With PBE, we obtain for V2MnFe (P4/mmm) an atomic volume of 11.8 Å³/atom.
Calculations on trigonal Cd2Zn2S3Se (P3m1, #156) (biaxial ε∥ = +1%, (0001) plane) with PBEsol yield a lattice parameter a of 4.022 angstrom, a c-axis lattice parameter of 26.19 angstrom, a crystallographic density Dx of 4.804 g/cm3, an average nearest-neighbor distance of 2.406 angstrom, a shortest bond length from S to its first coordination sphere of 2.309 angstrom and a largest S–ligand distance in the first coordination shell of 2.509 angstrom.